Mo1 Si2 (space group I4/mmm), (001) cleavage with Ir replacing Mo atoms at the fracture plane, C11b structure, 2.44 Ir per nm² or 1 per 4 primitive cells of the plane, neutral cell, cut between atomic planes 1.33 Å apart, with Si outermost on both sides by RPBE on rescaled r2SCAN geometries (remark: not checked against measurements) → change in unrelaxed cleavage energy per Ir atom with respect to the pristine crystal -1.21 eV, maximum traction under rigid separation (estimated at the r2SCAN peak-traction opening) 30.1 GPa, relative change in cohesive strength vs. the pure crystal (estimated at the r2SCAN peak-stress separation) -6.4 %